r²SCAN run on a-Si–B–C–N (31 at.% Si, 34 at.% B, 16 at.% C and 19 at.% N, ρ = 2.394 g/cm³) (remark: a learned potential made the glass) finished: static dielectric constant = 12.5
r²SCAN run on a-In0.54Sn0.3Zn0.16Ox (remark: a learned potential made the glass) finished: static dielectric constant = 15.5
r²SCAN run on a-Ga0.07As0.16Sb0.18Se0.59 (remark: a learned potential made the glass) finished: static dielectric constant = 17.6
r²SCAN run on a-In0.53Al0.21Zn0.16Sn0.1O1.47 (remark: a learned potential made the glass) finished: static dielectric constant = 15.7
r²SCAN run on a-Sn0.42In0.27Si0.25Zn0.06O1.8 (remark: a learned potential made the glass) finished: static dielectric constant = 11.5
r²SCAN run on amorphous Al52P27B21 oxide (remark: a learned potential made the glass) finished: static dielectric constant = 5.22
r²SCAN run on a-Sn0.64In0.17Si0.1W0.09O2 (remark: a learned potential made the glass) finished: static dielectric constant = 15.4
r²SCAN run on a-Hf0.57Si0.23W0.2O2.2 (remark: a learned potential made the glass) finished: static dielectric constant = 11.7
r²SCAN run on amorphous Sb50Se50 (remark: a learned potential made the glass) finished: static dielectric constant = 27.4
r²SCAN run on amorphous aluminum hafnium lanthanum oxynitride (Hf/(Al+Hf+La) = 0.22, La/(Al+Hf+La) = 0.21, N/(N+O) = 0.23) (remark: a learned potential made the glass) finished: static dielectric constant = 14.9
r²SCAN run on amorphous Zn46Ga30In24 oxide (remark: a learned potential made the glass) finished: static dielectric constant = 13.6
r²SCAN run on a-La0.72Sr0.28O1.36 (remark: a learned potential made the glass) finished: static dielectric constant = 20.6
r²SCAN run on amorphous In55Sn31Ga14 oxide (remark: a learned potential made the glass) finished: static dielectric constant = 16.6
r²SCAN run on amorphous Zr38Ge35Hf27 oxide (remark: a learned potential made the glass) finished: static dielectric constant = 15.8
r²SCAN run on a-In0.5Sn0.25W0.18Ga0.07O1.9 (remark: a learned potential made the glass) finished: static dielectric constant = 15.4
r²SCAN run on amorphous Ti56Ta44 oxide (remark: a learned potential made the glass) finished: static dielectric constant = 25.1